First-principles data

formula & system & functional & remark & change in the same atom's Si 2p binding energy on introducing the defect [eV] \\
\hline
(110)Si/SiO$_2$ structure & Si atom (bonded to 3 Si at 2.34 to 2.39 Å; 2.1 Å from the defect's centre; 6.7 Å into the Si from the interface) at a Si vacancy (charge -1; spin moment 1 μB; 6.7 Å into the Si from the interface) in a stack & HSE06 ΔSCF & atoms' shifts narrowly missed their lab check; one small model of the interface; the mean of any spin-split line; the frozen core made Si's shifts 12% too large in test molecules; not converged with the cell's size & -1.17 \\